Computed values

rhombohedral Al7Ge6Si3Te8 (No. 160) was studied in optB86b-vdW, where its V/N equals 27.9 Å³/atom.
trigonal ordered Ta0.8Nb0.2C (No. 164) was studied in r²SCAN, where its V/N equals 11.1 Å³/atom.
Ni2Zr7O16 (I41/amd) was studied in r2SCAN+U, where its V/N equals 10.8 Å³/atom.
cubic AlScF6 (No. 225) was studied in PBE0, where its V/N equals 13.9 Å³/atom.